| crystal | symmetry | case | functional | result |
|---|---|---|---|---|
| h-BN | - | Be_B-Al_B, at the measured lattice, charge +1, spin 1, about C1 symmetry, nucleus: B with 3 N at 1.42 to 1.44 Å, 1.42 Å from the atom with the most spin | r²SCAN on HSE06 geometries | ¹¹B nuclear quadrupole coupling eQV_zz/h 3.89 MHz; Voronoi spin population of the atom -0.005 electrons |
| Si2N2O | Cmc21 | B on Si's site next to B on Si's site, charge -1, spin 1/2, about C1 symmetry, nucleus: B with 1 O at 1.46 Å and 3 N at 1.55 to 1.68 Å, part of the defect, 1.68 Å from the atom with the most spin | HSE06 hybrid DFT | ¹¹B nuclear quadrupole coupling eQV_zz/h 0.80 MHz; asymmetry parameter of the electric-field-gradient (EFG) tensor 0.69; Voronoi spin population of the atom -0.011 electrons; s-projected spin magnetization within the atom's PAW sphere -0.004 electrons; spin-up minus spin-down p occupation in the atom's PAW sphere -0.013 electrons |